Computed values

r²SCAN+rVV10 gives HgTi$_2$N$_2$Cl$_4$ (space group Pc) a net magnetic moment of 0.0 μB per atom. PBE gives α-arsenic tritelluride (space group C2/m) a net magnetic moment of 0.0 μB per atom. r2SCAN predicts that HfMnGe (hafnium manganese germanide) (space group P$\bar{6}$2m) has a net magnetic moment of 0.9 μB per atom. r2SCAN predicts that ScPdSn (space group P-62m) has a net magnetic moment of 0.0 μB per atom. PBE predicts that LaHfTaO6 (space group Cm) has a net magnetic moment of 0.0 μB per atom. r2SCAN gives BaLaTiMoO$_6$ (space group C2/m) a net magnetic moment of 0.0 μB per atom. r2SCAN gives Cs3Mo5S10Cl3 (space group P21) a net magnetic moment of 0.0 μB per atom. PBE gives BaPdTe (barium palladium telluride) (space group P6$_3$/mmc) a net magnetic moment of 0.0 μB per atom. PBE predicts that NaLu$_4$O$_4$I$_5$ (space group Pm) has a net magnetic moment of 0.0 μB per atom. r²SCAN+rVV10 predicts that Ba$_2$MnO$_4$ (barium manganese oxide) (space group I4/mmm) has a net magnetic moment of 0.0 μB per atom. PBE predicts that BaRu$_5$P$_3$ (barium ruthenium phosphide) (space group Cmcm) has a net magnetic moment of 0.0 μB per atom. PBE predicts that ScPd$_2$Pb intermetallic (space group Fm$\bar{3}$m) has a net magnetic moment of 0.0 μB per atom. r²SCAN+rVV10 predicts that Ti3As2Te2 (space group R-3m) has a net magnetic moment of 0.0 μB per atom. r²SCAN+rVV10 predicts that Rb$_2$SiI$_6$ (space group P6$_3$mc) has a net magnetic moment of 0.0 μB per atom. r²SCAN+rVV10 predicts that Sn2OF5 (space group C2/m) has a net magnetic moment of 0.0 μB per atom. PBEsol gives RbNaBa$_2$Cl$_6$ (rubidium sodium barium chloride) (space group Fm$\bar{3}$m) a net magnetic moment of 0.0 μB per atom. r²SCAN+U predicts that Mn3MoO6 (space group R3) (remark: the magnetic order is undecided) has a net magnetic moment of 0.5 μB per atom. r2SCAN predicts that LaCr2SiN (space group Cmcm) has a net magnetic moment of 0.0 μB per atom. HSE06 predicts that paratellurite (tellurium dioxide) has a net magnetic moment of 0.0 μB per atom. r2SCAN gives RbNiFeF6 (space group Imma) a net magnetic moment of 0.3 μB per atom. r2SCAN gives K$_2$AuH$_4$ (potassium gold hydride) (space group I4/mmm) a net magnetic moment of 0.0 μB per atom. r²SCAN+U predicts that Ni$_3$O$_3$F (space group R$\bar{3}$m) has a net magnetic moment of 0.1 μB per atom. PBE predicts that Mg2Ta2Ru3Pt (space group Pn-3m) has a net magnetic moment of 0.0 μB per atom. r²SCAN+rVV10 predicts that MgGa2Te4 (space group Pmn21) has a net magnetic moment of 0.0 μB per atom.